First-principles data

We ran optB86b-vdW on r2SCAN geometries on diffusion of interstitial Si in hexagonal AlV₂C in P6₃/mmc (remark: not checked against measurements) and found that its migration barrier within the (001) plane is 0.34 eV, its E_m (3D), upper bound is 5.23 eV and its highest saddle-point energy along the Si diffusion path relative to bulk Si is 3.17 eV. We ran rev-vdW-DF2//r2SCAN+rVV10 on the etch step (*O)3SiF + HF(g) → (*O)2SiF2 + *OH (HF breaking the Si-O back bond, with a neighbouring group of the surface as the proton's relay) on amorphous SiO₂ with an OH coverage of 4.1 nm⁻² (reactant-state bonds at one Si centre: r(Si–F) = 1.58 Å, r(Si–O) = 1.60/1.61/1.63 Å, cell area = 1.45 nm²) (remark: r2SCAN+rVV10 missed its lab check on barriers; one patch of a glass that a learned potential made; one site of one small amorphous model; the reference surface relaxed to a lower form; the surface is metastable, as it has a lower form) and found that its energy barrier from the adsorbed state is 0.82 eV, its saddle-point energy relative to the separated reactants is 0.29 eV and its barrier height for the reverse reaction is 1.62 eV. When H* on Mo(110) with 7.1 pre-adsorbed CH₃* per nm² (surface cell area 1.12 nm²) is calculated with rev-vdW-DF2, the shortest adsorbate-to-substrate H–Mo bond distance is 1.90 angstrom. When the initially bare MgO(100) surface at HF coverage of 5.7 nm⁻² (1.41 nm² surface cell) is calculated with r2SCAN+rVV10 (remark: a rebuilt layer, which a real surface needn't reach; from a provisional projection), the mean ICOHP per F-Mg bond, added F with 3 Mg neighbors is -1.20 eV and the avg. F-Mg bond order from ICOBI, added F on 3 Mg is 0.10. When the gas-phase dissociative electron attachment e⁻ + SiPhCl2 → SiCl2⁻ + Ph is calculated with r2SCAN-D4//ωB97X-D3(BJ) (remark: not checked against measurements), the 0 K thermochemical threshold energy is 1.20 eV. We ran CCSD(T)//PBE0-D3(BJ) on the gas-phase reaction Ti(OMe)4 → TiH(OMe)3 + HCHO (remark: not checked against measurements; the saddle lies below the separated products) and found that its single-step enthalpy barrier at 298 K is 225.6 kJ/mol. We ran scalar-relativistic ωB97M-V on the chlorine–bromine neutral-atom pair in isolation (energies in the center-of-mass system, collision at zero impact parameter, lowest state found) (remark: not checked against measurements) and found that its closest-approach distance at 1000 eV is 0.526 angstrom and its closest-approach distance at 3000 eV is 0.3504 angstrom. When the reaction CH3C(C)CC(CH2)CH2* + O* → CH3C(C)CC(CH)CH2* + OH* on Ru(10-15) is calculated with RPBE//rev-vdW-DF2, the transition-state energy relative to the separately adsorbed reactants is 1.72 eV.